First-principles data

cubic Ir7Zn (No. 225), neutral V_Ir center (next to 10 Ir and 2 Zn), 32-atom cell, Zn-rich growth conditions by DFT (PBEsol) (remark: doubtful) → defect formation energy 1.92 eV
tetragonal Co2NiW (No. 123), Pd_Ni center, 1/8 substitution by optB86b-vdW (remark: doubtful: the average over energy may be far from the value at the Fermi level itself, and can even change the other way) → density of states within about 0.4 eV of the Fermi level 0.875 states/eV per atom
LaSc2Al2 (P4/mbm), (100) surface, 12.8 Å film by DFT (r2SCAN) → work function 3.97 eV
ZrPt2Se6 (P-3m1), V substituting for Zr, 1 in 4 by PET-OMat-S (machine-learned potential) (remark: doubtful: it includes the strain energy of another functional's geometry) → substitution energy 2.43 eV
NaLi2TeF (P4/mmm) by DFT (r2SCAN) → energy of mixing from Na3TeF and Li3TeF in the Pm-3m structure 43.45 meV/atom
AgCl6Tl2V, (10-10) thin film, thickness ≈ 12 Å, indices referred to the ordered cell, I substituted for the outermost Cl by DFT (PBEsol) → density of states within about 0.2 eV of the Fermi level 0.683 states/eV per atom, spin polarisation near the Fermi level 100 %, largest spin moment on one atom 1.793 μB
L12 AuCu3, Fe_Cu center, 1/24 substitution by DFT (r2SCAN) → substitution energy 0.64 eV
hexagonal AlC2Hf4Sb (No. 187), Sn_Sb center, 1/4 substitution by MACE-MPA-0 (machine-learned potential) → substitution energy -0.07 eV
hexagonal AsCaPt (No. 187), (11-20) surface, 8.4 Å thin film by DFT-LDA → work function 4.27 eV
Ga5As4Sb (I-4), (100) surface, 4.5 Å film by r²SCAN+D3(BJ)-ATM → calculated band gap 0.00 eV
Zr3Au2In (P4/mmm) by hybrid DFT (HSE06) → density of states within about 0.2 eV of the Fermi level 0.735 states/eV per atom
tetragonal CuNiV2 (No. 123) by DFT (PBEsol) → elastic Debye temperature 447.7 K
rhombohedral Cu3IrMg2 (No. 166), neutral Mg_Ir center, 24-site supercell, all Δμ = 0 relative to the elemental phases by PET-OMat-S (machine-learned potential) → defect formation energy 1.14 eV
Ga2Pd2PtRh, (110) thin film, thickness ≈ 7 Å, indices referred to the ordered cell, Sn substituted for the outermost Ga by hybrid DFT (HSE06) → calculated band gap 0.00 eV
rhombohedral AsTe2Tl (No. 160), (11-20) surface, 4.2 Å thin film by optB88-vdW (remark: doubtful: it includes the strain energy of another functional's geometry) → surface energy 0.30 J/m²
rhombohedral Ba2NiP (No. 160), (11-20) surface, 4.1 Å thin film by DFT (r2SCAN) → density of states within about 0.2 eV of the Fermi level 0.653 states/eV per atom
tetragonal Al3CoIrRh (No. 99), (1 1 0) surface, 8.3 Å thin film by hybrid DFT (HSE06) → density of states within about 0.2 eV of the Fermi level 0.266 states/eV per atom, spin polarisation near the Fermi level -6.05 %, largest spin moment on one atom 1.608 μB
orthorhombic Au3Ba2SnZn4 (No. 21), neutral Sn_Au center (4-fold site), 30 atoms per supercell by optPBE-vdW → density of states within about 0.4 eV of the Fermi level 0.481 states/eV per atom
Sc4PAsBiSb (Imma) by DFT-LDA → density of states within about 0.4 eV of the Fermi level 0.253 states/eV per atom
tetragonal Al4ScTi2 (No. 139), Zr_Ti center, 1/8 substitution by DFT (r2SCAN) → lattice constant a 6.762 Å, lattice constant c 5.431 Å, mean distance from the doped site to its 10 nearest neighbours 2.831 Å, change in volume per atom 1.722 %
hexagonal CsRbSe4Y2 (No. 187), neutral V_Se center (site 2 of 2), 32 atoms per supercell by DFT (PBEsol) (remark: doubtful: the moment doesn't fit the electron count, so bands are partly filled on this k-mesh) → net spin moment of the cell 0.667 μB, largest spin moment on one atom 0.043 μB
tetragonal AuPdSi2Sr (No. 119) by DFT (r2SCAN) → density of states within about 0.4 eV of the Fermi level 0.409 states/eV per atom
monoclinic ordered Hg0.25Zn0.75Te (No. 6), neutral V_Te center (site 3 of 4), 32 atoms per supercell by DFT-LDA → calculated widest gap near the Fermi level 0.863 eV, calculated gap between filled and empty levels 0.863 eV
MgZrO3 (R-3), (11-20) surface, 8.0 Å film by HISS → electron affinity 2.21 eV
tetragonal MoW5 (No. 123), (1 0 1) surface, 12.0 Å thin film by DFT (PBEsol) → density of states within about 0.2 eV of the Fermi level 0.699 states/eV per atom
orthorhombic AgGaSr2 (No. 38) by DFT (PBEsol) → bulk modulus 31 GPa
MgAg2SiS4 (I-42m), (100) surface, 5.5 Å film by DFT (PBEsol) → electron affinity 3.38 eV
cubic AgCo4MnSe8 (No. 216) by DFT (PBEsol) → volume 18.1 Å³ per atom
CeNi2Al3 (P6/mmm), neutral Ce-on-Ni antisite, 36-atom cell, from the pure elements by DFT (r2SCAN) → defect formation energy 3.35 eV
B5N3P2 (Imm2), Zn substituting for B (next to 4 N), 1 in 35 by DFT (r2SCAN) → substitution energy 0.90 eV
monoclinic P5Y (No. 11), (0 0 1) surface, 10.3 Å thin film by DFT-LDA → work function 4.16 eV
orthorhombic CuO6Ta2 (No. 44), (1 0 0) surface, 8.5 Å thin film by r²SCAN+D3(BJ)-ATM → net moment 0.11 μB per atom